Formula, Symmetry, System, Method, Remark, Result
Zr2RuGe2, C2/m, -, r2SCAN, -, net moment 0.0 μB/atom
(101)-oriented MgMnB24C4 surface, Imm2, -, r2SCAN, may be polar, surface energy 2.5 J/m2
SrLa2Al2O7, I4mm, temperature: 300, Boltzmann equation in r2SCAN, -, "mean lattice thermal conductivity at 300 K by the Boltzmann equation in r2SCAN 8.07 W/(m K); lattice thermal conductivity in r2SCAN at 300 K in the worst direction 5.30 W/(m K); ratio of the best direction's lattice thermal conductivity to the worst's at 300 K by the Boltzmann equation in r2SCAN 1.80; mean width of the phonons, as a share of their frequency, at 300 K by the Boltzmann equation in r2SCAN 2.00 %; share of the lattice thermal conductivity that is tunnelling between modes at 300 K by the Boltzmann equation in r2SCAN 7.58 %"
(001)-oriented Ge3SiO8 surface, Immm, -, r2SCAN, -, surface energy 1.2 J/m2
CoGaV3Se8, R3m, -, r2SCAN, -, density 5.68 g/cm³; energy above competing phases -2 meV/atom; cohesive energy 4.01 eV/atom
ZnAl2SiN4, Pmc21, -, DD-r2SCANH with spin-orbit coupling, -, calculated band gap 5.9 eV
Ti3Be2C4, R-3m, -, "phonons alone in r2SCAN, at 300 K", -, mean free path of electrons at 300 K in r2SCAN 20.1 nm
Zr2CoNiGeSb, P21/m, -, r2SCAN, -, largest atomic moment 1.11 μB; magnetisation 0.00 T; size of the spin polarisation at Fermi level 0.00 %; lead of parallel spins over the best other order -14 meV per magnetic atom
TaCo4Ga3, R-3m, -, "r2SCAN, with independent particles", -, film's extinction coefficient k at 193 nm 2.49; film's refractive index n at 193 nm 2.01; thickness for an optical density of 3 at 193 nm 42 nm
(311)-oriented TiTaRe2 surface, P4/mmm, -, r2SCAN, -, surface energy 3.5 J/m2
wurtzite-derived beryllium silicon nitride, -, -, HSE06, -, calculated band gap 6.5 eV
TlTiO(AsO4), Pna21, -, r2SCAN, -, density 5.69 g/cm³; energy above competing phases -38 meV/atom; cohesive energy 5.02 eV/atom